DFT results

Compound & Space group & Case & Method & Remark & Result \\
\hline
CrTa$_5$ & Cmmm, orthorhombic & neutral vacant Cr site (VCr), Ta-rich case, periodic cell with 24 atoms & HSE06 hybrid DFT & doubtful: it includes the strain energy of another functional's geometry & defect formation energy 2.76 eV \\
PtBa$_2$Si & Amm2, orthorhombic & - & r2SCAN meta-GGA & - & cell volume per atom 31.4 Å^3/atom \\
Sc2GeTe & R3m & (11-20) surface, 7.9 Å film & MS-B86bl & doubtful: it includes the strain energy of another functional's geometry & surface energy per unit area 1.05 J m-2 \\
RaAgSF & P4/nmm & Zn substituting for Ag, 1 in 8 & r2SCAN+rVV10 & - & calculated largest gap near E$_F$ 1.779 eV; calculated ε(lowest unoccupied) − ε(highest occupied) 0.000 eV \\
ZrY$_2$CaP$_4$ & P2/m, monoclinic & substitutional Nb on the Zr site (NbZr), 1/4 substitution & MS-B86bl & - & mean density of states in a window of roughly ±0.4 eV centred on E$_F$ 0.173 states/eV per atom \\
CoTi & Pm$\bar{3}$m, cubic & substitutional Pd on the Co site (PdCo), 1/16 substitution & DFT (PBEsol) & - & substitution energy E$_{sub}$ 0.19 eV \\
AlGa$_2$Pt$_2$ & P$\bar{3}$m1, trigonal & substitutional Sn on the Ga site (SnGa), 1/18 substitution & HSE06 hybrid DFT & - & substitution energy E$_{sub}$ 0.71 eV \\
BaSrZnAl & R3m & - & r2SCAN meta-GGA & - & calculated band gap 0.00 eV \\